Task: estimate the PBEsol ΔSCF on r2SCAN+rVV10 geometries result for a C atom (bonded to H and C, and to Hf of the surface) of intact adsorbed C2H2 on hydroxylated monoclinic HfO2(-111) surface (2.3 terminal OH/nm², 2.3 bridging OH/nm²) (at a coverage of 0.76/nm²) (remark: not checked against measurements; a bond of the surface opens).
Answer: core-level C 1s binding-energy shift (relative to C bonded to H and C in gaseous C2H2) -3.64 eV

Q: What does PBEsol ΔSCF on r2SCAN+rVV10 geometries give for a C atom (bonded to 3 H and B; one of 3 alike) of intact adsorbed BMe3 on Ir(111)-(2×2)-O (θ = 1/4, fcc sites) (at a coverage of 0.98/nm²) (remark: not checked against measurements)?
A: The core-level C 1s binding-energy shift (relative to C bonded to 3 H and B in gaseous BMe3, after adding the adsorbate-free surface's work function) is -2.26 eV.

Task: estimate the PBEsol ΔSCF on r2SCAN geometries result for the Ti-C pair (Ti(Zr)–C(O)) in monoclinic zirconium dioxide (P2_1/c) (charge +2, on the O site with 3 Zr at 2.05 to 2.16 Å, atom: C with 2 O at 1.47 to 1.49 Å, 1 Ti at 1.98 Å and 2 Zr at 2.43 to 2.79 Å, part of the defect) (remark: such values missed their lab check; less sure, as charge may have moved towards the hole).
Answer: core-level C 1s binding-energy shift (relative to interstitial C at charge +4) -5.79 eV

Task: estimate the all-electron r2SCAN ΔSCF on r2SCAN+rVV10 geometries result for a C atom (bonded to 3 H and C) of gaseous ethylmethylamine (HNEtMe) (isolated molecule).
Answer: core-level C 1s binding-energy shift (relative to C bonded to 4 H in gaseous CH4) -0.25 eV

Q: What does PBEsol ΔSCF on r2SCAN+rVV10 geometries give for a C atom (in C2H6N; bonded to 3 H and N, and to 2 Ti of the surface) of reacted SiMe2(NMe2)2 (split into C4H10NSi (on Ti), 2 × H (on Ti) and C2H6N (on Ti)) on bare Ti(0001) (coverage 0.84 per nm²) (remark: not checked against measurements; other products may be lower)?
A: The core-level C 1s binding-energy shift (relative to C bonded to 3 H and N in gaseous SiMe2(NMe2)2, after adding the adsorbate-free surface's work function) is -0.61 eV.

Q: What does RPBE ΔSCF on r2SCAN+rVV10 geometries give for a C atom (bonded to 2 O and C) of intact adsorbed tBuCOOH on bare Co(0001) surface (at a coverage of 1.19/nm²) (remark: not checked against measurements)?
A: The core-level C 1s binding-energy shift (relative to C bonded to 2 O and C in gaseous tBuCOOH, after adding the adsorbate-free surface's work function) is -2.35 eV.

Q: What does PBEsol ΔSCF on r2SCAN+rVV10 geometries give for a C atom (bonded to 3 H and N; one of 4 alike) of intact adsorbed SiMe2(NMe2)2 on bare α-Al2O3(0001) (coverage 0.73 per nm²) (remark: not checked against measurements; at best metastable, as a reacted form is lower)?
A: The core-level C 1s binding-energy shift (relative to C bonded to 3 H and N in gaseous SiMe2(NMe2)2) is 0.33 eV.

Q: What does PBEsol ΔSCF on r2SCAN+rVV10 geometries give for a C atom (in C3H7O; bonded to 3 H and C; one of 2 alike) of reacted iPrOH (split into C3H7O (on Zn) and H (on O)) on ZnO(0001) (wurtzite, hydroxylated, 5.6 bridging OH/nm²) (at a coverage of 0.92/nm²) (remark: not checked against measurements; the slab has an unscreened polarization field; other products may be lower)?
A: The core-level C 1s binding-energy shift (relative to C bonded to 3 H and C in gaseous iPrOH, a mean over 2 such atoms) is -2.53 eV.